Calculations on Eu substituting for Sr in Sr2Ag3AlSn4 [C222] (1 in 6) with PBEsol yield a lattice parameter along the a axis of 6.324 Å, a lattice parameter b of 6.343 Å, a unit-cell parameter c of 12.15 Å, an average bond length at the dopant site (16 nearest neighbors) of 3.595 Å and a change in average atomic volume of -0.539 %.
Calculations on As incorporated on the Se sublattice (next to 2 Ti and 1 Zr) in a sheet of ordered Hf<sub>0.25</sub>Zr<sub>0.25</sub>Ti<sub>0.5</sub>Se<sub>2</sub> (on 1 of 32 sublattice sites) with r2SCAN yield a lattice parameter along the a axis of 7.355 Å, a lattice parameter b of 12.73 Å, a distance between the outermost atomic planes of 3.142 Å, an average bond length at the dopant site (3 nearest neighbors) of 2.561 Å and a per-atom area change ΔA/A<sub>0</sub> of -0.556 %.
With r2SCAN, we obtain for monoclinic Co4 Fe5 Ge1 [C2/m, no. 12] a lattice parameter along the a axis of 12.08 Å, a lattice parameter b of 4.013 Å, a unit-cell parameter c of 4.957 Å, a theoretical density of 8.445 g cm⁻³, an average nearest-neighbour interatomic distance of 2.437 Å and a β angle of the conventional unit cell of 106.0 deg.
With r2SCAN, we obtain for Cl incorporated on the P sublattice (next to 6 Cr and 3 Nb) in trigonal Cr1 Nb1 P1 [P31m, no. 157] (on 1 of 9 sublattice sites) a lattice parameter along the a axis of 6.367 Å, a unit-cell parameter c of 3.452 Å, an average bond length at the dopant site (9 nearest neighbors) of 2.462 Å and a change in average atomic volume of 1.485 %.
With r2SCAN, we obtain for As incorporated on the In sublattice (site 1 of 2) in c-indium oxide (on 1 of 16 sublattice sites) a lattice parameter along the a axis of 10.15 Å, an average bond length at the dopant site (6 nearest neighbors) of 2.152 Å and a change in average atomic volume of -0.102 %.
Calculations on Fe5Sn [P2/m] with PBEsol yield a lattice parameter along the a axis of 4.012 Å, a lattice parameter b of 3.116 Å, a unit-cell parameter c of 6.288 Å, a theoretical density of 8.864 g cm⁻³, an average nearest-neighbour interatomic distance of 2.460 Å and an avg. distance from Sn to its 14 NNs of 2.729 Å.
With r2SCAN, we obtain for tetragonal Ni3 Ti1 Zn2 [P4/mmm, no. 123] a lattice parameter along the a axis of 2.759 Å, a unit-cell parameter c of 9.572 Å, a theoretical density of 8.083 g cm⁻³, an average nearest-neighbour interatomic distance of 2.504 Å and a shortest interatomic contact of 2.483 Å.
Calculations on In3NPSb [Cm] with r2SCAN yield a lattice parameter along the a axis of 13.59 Å, a lattice parameter b of 4.049 Å and a unit-cell parameter c of 11.71 Å.
With r2SCAN, we obtain for Se incorporated on the S sublattice in triclinic Cu1 O14 S2 Te2 Y2 [P-1, no. 2] (on 1 of 6 sublattice sites) a lattice parameter along the a axis of 5.170 Å, a lattice parameter b of 7.868 Å, a unit-cell parameter c of 8.166 Å, an average bond length at the dopant site (4 nearest neighbors) of 1.642 Å and a change in average atomic volume of 0.735 %.
With r2SCAN, we obtain for Se substituting for S (3-fold site) in Tl2Cu2ZrS4 [P-1] (1 in 12) a lattice parameter along the a axis of 3.797 Å, a lattice parameter b of 7.195 Å, a unit-cell parameter c of 7.724 Å, an average distance from the dopant atom to the nearest neighboring atom of 2.430 Å and a change in average atomic volume of 0.987 %.
Calculations on Au incorporated on the Sn sublattice in berndtite (tin disulfide) [P-3m1, no. 164] (on 1 of 9 sublattice sites) with r²SCAN+rVV10 yield a lattice parameter along the a axis of 3.668 Å, a unit-cell parameter c of 5.861 Å, an average bond length at the dopant site (6 nearest neighbors) of 2.525 Å and a change in average atomic volume of -1.913 %.
With r2SCAN, we obtain for Sr incorporated on the Ba sublattice in orthorhombic Ba1 Zn2 [Imma, no. 74] (on 1 of 8 sublattice sites) a lattice parameter along the a axis of 4.999 Å, a lattice parameter b of 8.067 Å, a unit-cell parameter c of 7.575 Å, an average bond length at the dopant site (16 nearest neighbors) of 3.561 Å and a change in average atomic volume of -1.135 %.
With r2SCAN, we obtain for triclinic Ag2 Al1 Se4 Te1 [P1, no. 1] a lattice parameter along the a axis of 5.880 Å, a lattice parameter b of 6.470 Å and a unit-cell parameter c of 6.734 Å.
With r2SCAN, we obtain for Cd substituting for Ga in BaCaZn2Ga2 [P-3m1] (1 in 8) a lattice parameter along the a axis of 4.605 Å, a unit-cell parameter c of 8.025 Å, an average bond length at the dopant site (3 nearest neighbors) of 2.754 Å and a change in average atomic volume of 1.411 %.
With r2SCAN, we obtain for BeCd3Zn2Te6 [P1] a lattice parameter along the a axis of 4.382 Å, a lattice parameter b of 7.271 Å and a unit-cell parameter c of 11.74 Å.
With r2SCAN, we obtain for NbCu2Zn3 [P4/mmm] a lattice parameter along the a axis of 2.853 Å and a unit-cell parameter c of 9.999 Å.
With r2SCAN, we obtain for Y incorporated on the Ba sublattice in rhombohedral Ba1 Ga2 Pt1 [R-3m, no. 166] (on 1 of 8 sublattice sites) a lattice parameter along the a axis of 4.290 Å, a unit-cell parameter c of 17.75 Å, an average bond length at the dopant site (20 nearest neighbors) of 3.768 Å and a change in average atomic volume of -2.412 %.
Calculations on a (001) film of Ba3Au2Ge4 (about 9 Å thick (on the ordered crystal's own axes)) with PBEsol yield a lattice parameter along the a axis of 4.411 Å, a lattice parameter b of 12.39 Å, an average nearest-neighbour interatomic distance of 2.812 Å and a distance between the outermost atomic planes of 6.599 Å.
Calculations on hexagonal Au1 Co1 O2 [P6<sub>3</sub>/mmc, no. 194] with r2SCAN yield a lattice parameter along the a axis of 2.883 Å and a unit-cell parameter c of 12.17 Å.
Calculations on rhombohedral Al1 In2 O6 V1 [R3, no. 146] with HSE06 yield a lattice parameter along the a axis of 5.200 Å and a unit-cell parameter c of 13.70 Å.
With r2SCAN, we obtain for monoclinic ordered Ge<sub>0.75</sub>Si<sub>0.25</sub>C [Pm, no. 6] a lattice parameter along the a axis of 4.649 Å, a lattice parameter b of 2.876 Å and a unit-cell parameter c of 7.299 Å.
With r²SCAN+rVV10, we obtain for trigonal Si1 Sn1 Te3 [P-31m, no. 162] a lattice parameter along the a axis of 7.114 Å, a unit-cell parameter c of 7.208 Å, a theoretical density of 5.568 g cm⁻³, an average nearest-neighbour interatomic distance of 2.591 Å and an avg. distance from Si to its 4 NNs of 2.468 Å.
Calculations on Si substituting for Tl (6-fold site) in Nb2Tl5S4Cl9 [Immm] (1 in 10) with r2SCAN yield a lattice parameter along the a axis of 7.443 Å, a lattice parameter b of 8.984 Å, a unit-cell parameter c of 15.76 Å, an average bond length at the dopant site (6 nearest neighbors) of 2.919 Å and a change in average atomic volume of -1.356 %.
With r2SCAN, we obtain for Pd incorporated on the Ag sublattice in hexagonal Ag1 Ga1 Sc1 [P-6m2, no. 187] (16.7% Pd-doped) a lattice parameter along the a axis of 4.447 Å, a unit-cell parameter c of 3.192 Å, an average bond length at the dopant site (3 nearest neighbors) of 2.553 Å and a change in average atomic volume of -1.098 %.
Calculations on a (100) slab of barium thioaluminate (around 8 Å in thickness, indices relative to the ordered structure's axes) with PBEsol yield a lattice parameter along the a axis of 5.878 Å, a lattice parameter b of 7.672 Å, an average nearest-neighbour interatomic distance of 2.389 Å and a distance between the outermost atomic planes of 6.293 Å.
Calculations on Cl incorporated on the S sublattice (next to 2 Cu and 2 Fe) in orthorhombic Cu1 Fe2 S3 [Pnma, no. 62] (on 1 of 12 sublattice sites) with PBEsol (remark: doubtful: the run may have ended in a false, metastable or unconverged electronic or spin state) yield a lattice parameter along the a axis of 5.918 Å, a lattice parameter b of 9.603 Å, a unit-cell parameter c of 6.328 Å, an average bond length at the dopant site (4 nearest neighbors) of 2.356 Å and a change in average atomic volume of 2.423 %.
With r2SCAN, we obtain for Pb incorporated on the Al sublattice in tetragonal Al1 Te4 Zn2 [P-42m, no. 111] (on 1 of 4 sublattice sites) a lattice parameter along the a axis of 6.083 Å, a unit-cell parameter c of 5.859 Å, an average bond length at the dopant site (4 nearest neighbors) of 2.872 Å and a change in average atomic volume of 1.943 %.
Calculations on TaNb3O10 [P1] with HSE06 yield a lattice parameter along the a axis of 3.820 Å, a lattice parameter b of 6.709 Å and a unit-cell parameter c of 7.898 Å.
Calculations on In incorporated on the Al sublattice in tetragonal Al1 Bi1 La6 [P4/mmm, no. 123] (on 1 of 4 sublattice sites) with r2SCAN yield a lattice parameter along the a axis of 5.041 Å, a unit-cell parameter c of 10.10 Å, an average bond length at the dopant site (12 nearest neighbors) of 3.591 Å and a change in average atomic volume of 0.641 %.
With r2SCAN, we obtain for P substituting for N (next to 2 In and 4 Sc) in Sc2InGaN4 [Pmmm] (1 in 16) a lattice parameter along the a axis of 3.191 Å, a lattice parameter b of 4.564 Å, a unit-cell parameter c of 6.456 Å, an average bond length at the dopant site (6 nearest neighbors) of 2.438 Å and a change in average atomic volume of 4.437 %.
Calculations on In incorporated on the Pb sublattice in orthorhombic Ca1 Pb1 Sr1 [Pnma, no. 62] (on 1 of 8 sublattice sites) with r2SCAN yield a lattice parameter along the a axis of 8.439 Å, a lattice parameter b of 5.243 Å, a unit-cell parameter c of 9.713 Å, an average bond length at the dopant site (9 nearest neighbors) of 3.479 Å and a change in average atomic volume of 0.237 %.
Calculations on monoclinic calcium orthotellurate [P2<sub>1</sub>/c, no. 14] with HSE06 yield a lattice parameter along the a axis of 5.568 Å, a lattice parameter b of 5.804 Å and a unit-cell parameter c of 9.755 Å.